{"formula": "amorphous InGaZnO4", "case": "O atom (bonded to 1 In, 2 Ga and 1 Zn; 3.24 Å from the defect) at interstitial H (charge -1; as a hydroxyl; nearest metals Ga at 2.3 Å, Ga at 2.4 Å, Ga at 2.7 Å, Zn at 2.7 Å and Zn at 2.7 Å)", "xc": "LAK on r2SCAN geometries", "remark": "such values missed their lab check; a learned potential made the glass; the structure isn't a minimum in HSE06; it may ionize in a larger cell; metals trap two of the electrons, and in HSE06 such forms are almost never as stable as charge +1; includes a lasting rearrangement of the glass", "nuclear quadrupole coupling constant C_Q of ¹⁷O [MHz]": 1.87}
{"formula": "methylated amorphous SiO2 (a model of SiOCH), with 2.8 Si-CH3 and 1.4 OH per nm²", "case": "bis(cyclopentadienyl)ruthenium adsorbed on a full inhibitor layer of butylphosphonic acid (bound by BuPO3H2 + OH* → PC4H10O3* + H2O; 0.7 per nm²), 1.45 nm² cell, gas at 10 Pa", "xc": "transition-state theory on ωB97M-V//r2SCAN+rVV10", "remark": "not checked against measurements; one patch of a glass that a learned potential made; the slab may have a lower form; with estimated vibrations", "log10 of the equilibrium fractional coverage by the intact molecule at 250 °C, ignoring reactions": -5.3}
{"formula": "monoclinic hafnia", "case": "point defect Y_{Hf}, charge 0, spin 1/2, about C1 symmetry, nucleus: Hf with 7 O at 2.05 to 2.25 Å, 3.52 Å from the atom with the most spin", "xc": "r2SCAN on HSE06 geometries", "remark": "a lower, rearranged state exists; the isotropic part lacks core polarization", "isotropic component of the ¹⁷⁷Hf hyperfine tensor [MHz]": -3.79, "dipolar ¹⁷⁷Hf hyperfine coupling constant T (A∥ = a_iso + 2T) [MHz]": -0.04}
{"formula": "silicon", "case": "point defect Mo_{i}, charge +1, spin 1/2, about C3v symmetry, nucleus: Si with 4 Si at 2.34 to 2.35 Å, 4.83 Å from the atom with the most spin", "xc": "PBEsol on HSE06 geometries", "remark": "sensitive to the k-mesh; rough, as it's sensitive to the k-mesh; the isotropic part lacks core polarization", "isotropic HFCC of ²⁹Si [MHz]": -15.8, "²⁹Si anisotropic hyperfine parameter b (with A∥ = a + 2b) [MHz]": -4.19}
{"formula": "(21-33) twin boundary in hcp Ru", "xc": "r²SCAN", "remark": "not checked against measurements", "interfacial work of separation [J/m^2]": 4.87}
{"formula": "fluorine solute at the Σ3[1-10](111) symmetrical tilt grain boundary in body-centered cubic molybdenum", "case": "one segregated atom for every 0.69 nm² of boundary", "xc": "RPBE", "remark": "the same calculation in r2SCAN missed its lab check", "segregation energy at the most stable site, relative to a substitutional site in bulk Mo (negative = favorable segregation) [eV]": -2.07}